Calculated properties

HfI4 + (CH3)2NNH2 → Hf(CH3N(CH3)NH)I3 + HI (protonolysis, gas phase) by transition-state theory with Eckart tunneling on PBE0-D3(BJ)//ωB97X-D3(BJ) (remark: the same calculation in ωB97M-V missed its lab check on rates) → decadic logarithm of the reaction rate constant in cm³ per molecule per second at 100 °C in the high-pressure limit -15.1, decadic logarithm of the reaction rate constant in cm³ per molecule per second at 200 °C in the high-pressure limit -15.1, decadic logarithm of the reaction rate constant in cm³ per molecule per second at 300 °C in the high-pressure limit -15.1, decadic logarithm of the reaction rate constant in cm³ per molecule per second at 400 °C in the high-pressure limit -15.1
CH3COOH + SiF(NHSiH3)3 → SiF(NHSiH3)2(OC(O)(CH3)) + SiH3(NH2) in water, undissociated molecules at 1 mol/L in pure water, no explicit solvent by ωB97M-V/SMD//B3LYP-D4 (remark: checked against only a few measurements) → Gibbs free energy change for the reaction at 25 °C -12.3 kJ mol⁻¹, electronic reaction energy -12.9 kJ mol⁻¹
zinc-blende gallium(III) arsenide, Cr_Ga, neutral, 3 unpaired electrons, 1e20 defects/cm³ by r2SCAN + T-matrix and Boltzmann transport (remark: this method missed its lab check; leaves out scattering by the defect's spin or reorientation; rough, as its electronic state depends on the k-points) → average rate of phonon scattering by defects at 0.5 THz 3.3 ns⁻¹, average rate of phonon scattering by defects at 1 THz 530 ns⁻¹, average rate of phonon scattering by defects at 1.5 THz 69 ns⁻¹, average rate of phonon scattering by defects at 2 THz 44 ns⁻¹, average rate of phonon scattering by defects at 3 THz 44 ns⁻¹, average rate of phonon scattering by defects at 4 THz 6.6 ns⁻¹
SiO2 on Si3N4, Si atom (bonded to 4 N at 1.69 to 1.90 Å; 4.9 Å from the defect's centre; 2.4 Å into the amorphous Si3N4 from the interface) at a Si dangling bond (backed by three N) with Al in place of the Si (charge 0; 1.8 Å into the amorphous Si3N4 from the interface) in a stack by HSE06 ΔSCF (remark: atoms' shifts narrowly missed their lab check; one small model of the interface; the frozen core made Si's shifts 12% too large in test molecules) → ΔBE(Si 2p) vs. the interior mean of defect-free amorphous Si3N4 1.01 eV
diamond-cubic germanium, N_Ge-Sn_Ge pair, at the measured lattice, charge +1, C3v symmetry by HSE06 hybrid DFT → average N–Ge bond length (3 bonds of the defect N, 64-site supercell, single k-point) 2.096 Å
amorphous InGaO_x (In/Ga = 1/1), O atom (bonded to 1 In and 2 Ga at 1.91 to 2.11 Å), defect-free, quenched sample 7 by LAK on r2SCAN geometries (remark: such values missed their lab check; a learned potential made the glass) → C_Q(¹⁷O) 3.97 MHz
amorphous Ga-Zn oxide (Ga:Zn = 2:1), O atom (bonded to 2 Ga and 1 Zn at 1.83 to 1.91 Å), defect-free, quenched sample 8 by LAK on r2SCAN geometries (remark: such values missed their lab check; a learned potential made the glass) → C_Q(¹⁷O) 4.98 MHz
NiCl adsorbed on Ni-terminated δ-Ni2Si(100) (axes b < a < c) precovered with 22.9 Ni per nm², 1.05 nm² cell by rev-vdW-DF2 (remark: this method missed its lab check on clean surfaces) → formation energy referenced to solid Ni and gas-phase HCl and H2 -1.44 eV, change in adsorption energy relative to the clean surface (positive = weaker binding) -0.09 eV
β-phase Ga2O3(010) surface after hydroxylation, with areal densities of 5.8 nm⁻² for terminal OH and 5.8 nm⁻² for bridging OH, reaction OH* + H2O2 → OOH* + H2O (surface group's replacement), 1.37 nm² cell by rev-vdW-DF2//r2SCAN+rVV10 (remark: not checked against measurements; the path ends above the lowest product, and the step's own rise may be far lower) → overall energy barrier including desorption (largest rise from any state to a later one) 1.28 eV
amorphous InZnO_x (In/Zn = 1/3), O atom (bonded to 1 In and 3 Zn; 2.95 Å from the defect) at an O vacancy (charge +2; the missing O was bonded to 2 In and 1 Zn; nearest metals In at 2.4 Å, In at 2.4 Å, Zn at 2.7 Å, Zn at 3.0 Å and Zn at 3.4 Å) by r2SCAN meta-GGA (remark: not checked against measurements; a learned potential made the glass; without the cell's charged background, about 0.2 eV higher per unit of positive charge; with the core hole its sign may differ) → initial-state oxygen 1s core-electron binding energy minus its mean value in the film without defects 0.48 eV, initial-state O 1s core-level binding energy shift relative to the same atom in the defect-free structure 0.25 eV
Si(111) with one Br bonded to every outermost Si atom, etch step F(g) → F (on the site's own Si), with none of the surface's bonds parted (the first reaction of F• near the Si-Si back bond of (*Si)3SiBr), 1.15 nm² cell by r2SCAN+rVV10 (remark: its electronic state is in doubt) → product-state length of the new Si-F bond 1.66 Å
second transition state in the aqueous cleavage of the Si-C bond of SiF3-C(SiH3)3 (a cluster model of SiC or SiCO) by HF2⁻, 3 further explicit waters, etchant at 1 mol/L, associative path; at this point: Si-F forms and H transfer by B3LYP-D4/C-PCM → Si(central)–C(leaving) bond length 1.914 Å, magnitude of the imaginary frequency ν‡ 158 cm^-1, incipient Si–F bond length 2.288 Å, angle between the incoming and leaving groups at the reaction center 179 degrees